DFT results

crystal  space group  functional  calculated energy band gap [eV]  expt.
w-BN  No. 186  MS2  5.7  BN (phase not stated): band gap = 5.8 eV (298 K)
LaAl2GaO6  R3  GW (G0W0 from PBE)  5.9  -